Computed values

pristine Cu(100), ordered monolayer of the carboxylic acid C12H25NO2 (R-COOH → RCOO* + ½ H2, R = 11-aminoundecyl), grafting density 4.51 molecules/nm², 2 per simulation cell by r2SCAN+rVV10 on rev-vdW-DF2 geometries (remark: this kind of calculation missed its lab check; such changes were mostly too negative) => change in work function on coating -1.62 eV
amorphous In-Zn oxide (In:Zn = 2:1), O atom (of a hydroxyl; neighbours In at 2.19 Å (which has 6 O), In at 2.22 Å (6 O), In at 2.25 Å (6 O); H at 1.012 Å; 1.01 Å from the defect) at interstitial H (charge +1; as a hydroxyl; nearest metals In at 2.6 Å, In at 2.7 Å, In at 2.8 Å, In at 2.9 Å and In at 3.0 Å), 1 eV broadening, energy scale calibrated to ZnO's measured peak by r2SCAN with a full core hole (remark: such values missed their lab check; a learned potential made the glass) => onset of the O K-edge absorption (where the cross-section reaches 0.25 Mb) 533.21 eV, centroid of the O K-edge absorption (over 528 to 548 eV) 539.61 eV, peak energy of the O K-edge absorption (1st of 2 peaks) 534.9 eV, peak energy of the O K-edge absorption (2nd of 2 peaks) 539.0 eV
O-covered Ru(10-10) (1.1 O atoms per nm² on the terrace), etch step *Ru + *O → RuO(g) (the Ru is an adatom, and takes O from the terrace), lateral cell area of 0.92 nm² by transition-state theory on r2SCAN+rVV10 (remark: not checked against measurements; a structure isn't fully relaxed; its electronic state is in doubt; r2SCAN+rVV10's magnetism here may be an artefact; the products lie above the transition state) => log10 of the rate constant of crossing the barrier in s⁻¹ (25 °C) 0.3, log10 of the rate constant of crossing the barrier in s⁻¹ (250 °C) 5.8, log10 of the rate constant of crossing the barrier in s⁻¹ (600 °C) 8.7
CH3 on CH2CHCH2-precovered Rh(211) (2.8 CH2CHCH2/nm²), simulation cell of 1.07 nm² in the surface plane by rev-vdW-DF2 (remark: this method missed its lab check on clean surfaces) => adsorption energy (negative if bound) -2.00 eV, change in adsorption energy from the clean surface (positive if weaker) 0.42 eV
HCOOH* dissociation to COOH* and H* on the Ir(211) surface with 1.6 preadsorbed EtCp ligands per nm², simulation cell of 1.82 nm² in the surface plane by rev-vdW-DF2 => C-H distance in the transition state (breaking bond) 1.19 Å, magnitude of the transition state's imaginary frequency (rigid slab) 423 cm-1, net Bader charge on the adsorbate in the transition state -0.39 e, zero-point correction to the forward barrier -0.08 eV
splitting of chemisorbed NH3 into adsorbed NH2 and a hydrogen adatom on Al-terminated NiAl(100) by rev-vdW-DF2 (remark: not checked against measurements) => reaction energy (each species adsorbed separately) -0.99 eV
monoclinic Bi1 Sb1 Te3 (P2/m), Ru_i, ordered alloy, elemental reference states for all atomic chemical potentials by HSE06 (remark: an unsure finite-size correction; a lower state may be missing; a hybrid suits this metal reservoir poorly; not checked against measurements) => formation energy with Fermi level in mid gap 1.03 eV, most stable charge with Fermi level in mid gap 2 e, formation energy with Fermi level at valence band top (charge +2) 0.40 eV, formation energy with Fermi level at valence band top (charge +1) 0.79 eV, formation energy with Fermi level at valence band top (charge 0) 1.25 eV, formation energy with Fermi level at valence band top (charge -2) 2.24 eV
α-cristobalite SiO2(101) with 4.9 single silanols per nm², O atom (in C4H12NO3Si; bonded to 2 O; accepting an H bond from O) of the adsorbed product of the step O-SiH2(NHtBu)* + O3 → O-SiH(NHtBu)(OOOH)* (earlier: SiH2(NHtBu)2 binds at O-H and loses NHtBu as tBuNH2), coverage 0.61 per nm² by r2SCAN ΔSCF on r2SCAN+rVV10 geometries (remark: not checked against measurements; the product may have lower forms) => initial-state part of the O 1s shift (relative to O bonded to 2 O in gaseous O3) -4.28 eV
wurtzite AlN co-doped with Ga (12.5% of cation sites) and La (12.5% of cation sites), cell relaxed to zero stress, single Al36Ga6La6N48 SQS, lowest-energy polarization inversion path found with no imposed uniformity, 48 f.u. by LDA (remark: not checked against measurements) => switching barrier 52.2 meV per formula unit
bare (010) surface of NiSi (space group Pnma, b < a and b < c), In atom (bonded to Cl, and to Si of the surface) of intact adsorbed InCl3, adsorbate coverage of 0.89 per nm² by PBEsol ΔSCF on r2SCAN+rVV10 geometries (remark: not checked against measurements; the thin slab distorts; the surface is metastable, as it has a lower form; partly dissociated, with a bond stretched by over 18%; at best metastable, as a reacted form is lower) => core-level In 3d5/2 binding-energy shift (relative to In bonded to 3 Cl in gaseous InCl3, after adding the adsorbate-free surface's work function) -4.09 eV
amorphous In-Ga-Zn-O (In:Ga:Zn = 4:1:1), In atom (bonded to 4 O; to 5 O without the defect; 2.69 Å from the defect) at an O vacancy (charge +2; the missing O was bonded to 4 In; nearest metals In at 2.2 Å, In at 2.4 Å, In at 2.5 Å, In at 2.7 Å and In at 3.6 Å) by LAK on r2SCAN geometries (remark: such values missed their lab check, which had only other elements; a learned potential made the glass) => quadrupole coupling C_Q of ¹¹⁵In 325 MHz
In_2 on clean GaAs(110), most favorable adsorption geometry found, cluster unreacted with the surface by HSE06+D3(BJ)//r2SCAN+rVV10 (remark: the same calculation in r2SCAN+rVV10 missed its lab check; the flat form isn't level) => binding energy per atom against isolated adatoms (positive if bound) 0.11 eV, energy to detach one atom as an isolated adatom 0.23 eV, binding energy per atom against free atoms (positive if bound) 2.24 eV
tetragonal HfSiO4 (hafnium orthosilicate) (I4_1/amd), Ti_Hf-V_Hf associate, charge 0, atom: Hf with 7 O at 1.96 to 2.23 Å, 3.7 Å from the defect by r2SCAN ΔSCF (remark: such values missed their lab check, which had only other elements; the frozen core may make Hf's shifts 10 to 20% too large) => core-level Hf 4f binding-energy shift (relative to the perfect crystal) -0.28 eV, initial-state part of the Hf 4f shift (relative to the perfect crystal) -0.35 eV, final-state (screening) part of the Hf 4f shift (relative to the perfect crystal) 0.07 eV
ScF3(100) surface at a six-coordinate site, reaction Sc(OCH3)3* → Sc vacancy + Sc(OCH3)3(g) at a top Sc atom (originally bonded to 6 F), lateral cell area of 1.62 nm² by ωB97M-V//r2SCAN+rVV10 (remark: not checked against measurements; includes a rearrangement of the surface; the vacancy's form may be peculiar to r2SCAN+rVV10) => desorption energy of the etch product 4.88 eV
reaction Al(dmap)Cl* → AlCl* + dmap* on Al/Cu-terminated θ-CuAl2(101), dmap: 1-dimethylamino-2-propoxide by optB88-vdW//rev-vdW-DF2 (remark: the same calculation in rev-vdW-DF2 missed its lab check) => activation barrier from the adsorbed reactant 1.39 eV
a-Ga2O3, Ga atom (bonded to 4 O; 2.03 Å from the defect) at an O vacancy (charge +2; the missing O was bonded to 3 Ga; nearest metals Ga at 1.6 Å, Ga at 2.0 Å, Ga at 2.1 Å, Ga at 3.6 Å and Ga at 3.6 Å) by HSE06 on r2SCAN geometries (remark: such values missed their lab check; a learned potential made the glass; includes a lasting rearrangement of the glass) => quadrupole coupling C_Q of ⁷¹Ga -18.0 MHz
gaseous TaF4(OtBu), name: (tert-butoxo)tetrafluorotantalum by binary-encounter-Bethe (BEB) theory on G0W0 levels//ωB97X-D3(BJ) (remark: not checked against measurements) => total electron-impact ionization cross section at 15 eV 0.687 Å², total electron-impact ionization cross section at 20 eV 4.48 Å², total electron-impact ionization cross section at 30 eV 11.1 Å², total electron-impact ionization cross section at 50 eV 17.6 Å², total electron-impact ionization cross section at 70 eV 19.8 Å², total electron-impact ionization cross section at 100 eV 20.4 Å²
Hf(HCl)Cp(NH)Cl adsorbed on Hf/N-terminated HfN(100) by optB88-vdW//rev-vdW-DF2 (remark: the same calculation in rev-vdW-DF2 missed its lab check; some starts fell apart, so it may be short-lived) => formation energy (against Hf(s), CH4(g), HCl(g), NH3(g) and H2(g)) -0.05 eV
unsupported (0001) nanosheet of 6 cation layers taken from the wurtzite polymorph of GaN (P6_3mc), (2×2) surface cell, OH⁻ on the positive face and H⁺ on the negative face, 3 of each added per 35 Å² by r2SCAN+rVV10 (remark: not checked against measurements; sensitive to the arrangement of H; the k-mesh can miss a band edge) => ionisation energy (polarization's positive face) 5.12 eV, electron affinity (polarization's positive face) 2.89 eV
amorphous In-Ga oxide (In:Ga = 1:2), mean spectrum of 8 random O atoms, defect-free, quenched sample 5, 1 eV broadening, energy scale calibrated to ZnO's measured peak by r2SCAN with a full core hole (remark: not checked against measurements; a learned potential made the glass) => peak cross-section of the O K-edge absorption (1st of 2 peaks) 1.00 Mb, peak cross-section of the O K-edge absorption (2nd of 2 peaks) 0.79 Mb
H interstitial near the polar-face interfaces of SiO2 on 4H-SiC, model 3, 2.3 Å into the 4H-SiC from interface 2, the C face, (000-1), of 4H-SiC against SiO2, bonded to 1 C at charge +1, bonded to 3 Si at charge -1 by HSE06 (remark: one site in one model; its depth differs with its charge; this method missed its lab check) => transition level above valence band of 4H-SiC (+1/-1) 2.11 eV, transition level below conduction band of 4H-SiC (+1/-1) 1.03 eV, transition level above valence band of amorphous SiO2 (+1/-1) 4.78 eV, transition level below conduction band of amorphous SiO2 (+1/-1) 2.70 eV
cubic Ta (tantalum metal) (Im-3m), He_i diffusion, path: the lowest for long-range travel by RPBE (remark: the same calculation in PBEsol missed its lab check) => migration volume (positive if pressure raises the barrier) 0.3 Å³, slope of the migration barrier with tensile biaxial strain in the (110) plane (minimum over orientations) -14 meV/%, slope of the migration barrier with tensile biaxial strain in the (110) plane (maximum over orientations) 10 meV/%, slope of the migration barrier with tensile strain under uniaxial stress along [100] -1 meV/%
AlN (aluminium nitride), Hf_Al-V_N associate, charge -2, atom: Hf with 4 N at 2.13 to 2.94 Å and 3 Al at 2.70 to 2.76 Å, part of the defect by PBEsol ΔSCF on r2SCAN geometries (remark: such values missed their lab check, which had only other elements; the frozen core may make Hf's shifts 10 to 20% too large) => core-level Hf 4f binding-energy shift (relative to Hf on Al's site at charge +1) -3.33 eV
a-In2O3, O atom (of those within 4 Å) whose 1s level changes most at an O vacancy (charge +2) by r2SCAN with half a core hole (remark: such values missed their lab check; a learned potential made the glass; some sites aren't minima in HSE06; some sites include a lasting rearrangement of the glass) => shift of the onset of the O K-edge absorption (relative to the same atom without the defect, mean over 29 sites) -0.21 eV, shift of the onset of the O K-edge absorption (relative to the same atom without the defect, lowest of 29 sites) -0.86 eV, shift of the onset of the O K-edge absorption (relative to the same atom without the defect, highest of 29 sites) 0.31 eV, scatter (1σ) of the shift of the onset of the O K-edge absorption (over 29 sites) 0.32 eV, shift of the onset of the O K-edge absorption (relative to the same atom without the defect, mean over the 17 sites where it's bonded to 3 In) -0.20 eV, shift of the onset of the O K-edge absorption (relative to the same atom without the defect, mean over the 11 sites where it's bonded to 4 In) -0.26 eV